DFT results

Zr3Cd2B4 [P-3m1] / r2SCAN / density ρ 7.04 g cm⁻³ / formation energy with respect to competing phases 19 meV atom⁻¹ / cohesive energy of the solid 5.62 eV/atom / DOS at the Fermi level 0.22 per eV per atom
Dy3CoGaS7 [P6_3] / r2SCAN / density ρ 5.72 g cm⁻³ / formation energy with respect to competing phases 28 meV atom⁻¹
ordered Ta0.5Nb0.5Cr2 [F-43m] / r2SCAN / density ρ 9.73 g cm⁻³ / formation energy with respect to competing phases 105 meV atom⁻¹ / cohesive energy of the solid 4.62 eV/atom / DOS at the Fermi level 0.89 per eV per atom
AgNiF6 [P-1] / r2SCAN+U / density ρ 4.74 g cm⁻³
AgBiSe2 [Fd-3m] / r2SCAN+rVV10 / density ρ 8.06 g cm⁻³ / cohesive energy of the solid 3.11 eV/atom; vs experiment: AgBiSe2 (room-temperature phase, hexagonal, P-3m1): density = 7.94 g/cm³ (298 K, X-ray)
γ-FeO(OH) [Cmc2_1] / PBE / density ρ 3.92 g cm⁻³ / formation energy with respect to competing phases 59 meV atom⁻¹ / cohesive energy of the solid 4.49 eV/atom; vs experiment: density = 3.96 g/cm³ (lepidocrocite, γ, calculated from X-ray cell)
Hg3Al6S11 [P1] / r2SCAN / density ρ 4.00 g cm⁻³ / formation energy with respect to competing phases 38 meV atom⁻¹ / cohesive energy of the solid 3.74 eV/atom
Eu2BiAs [P6_3/mmc] / r2SCAN / density ρ 7.63 g cm⁻³ / formation energy with respect to competing phases 77 meV atom⁻¹ / cohesive energy of the solid 3.51 eV/atom / DOS at the Fermi level 1.61 per eV per atom